Simulation summary

1. PdY2Ge2 (space group P4/mbm): HSE06 (remark: doubtful: it includes the strain energy of another functional's geometry) ΔEf -1.0 eV/atom
2. VRu2Zn (space group P4/mmm): LDA ΔEf -0.2 eV/atom
3. AgAu3Al2 (space group Amm2): WC (remark: doubtful: it includes the strain energy of another functional's geometry) ΔEf -0.3 eV/atom
4. GaAl2Ir3Sr3Ba3 (space group Cm): PET-OMat-S (machine-learned potential) ΔEf -0.4 eV/atom